First-principles data

[DFT (r2SCAN)] Ba₅AgZn₄ in P4/mmm, (110) face, 5.7 Å thick: mean distance to the nearest neighbour = 3.263 Å, distance between the film's outermost nuclei = 3.102 Å, shortest distance between two atoms = 3.238 Å
[EAM (force field)] Co5NiCu10 in Amm2: volume = 11.5 Å³/atom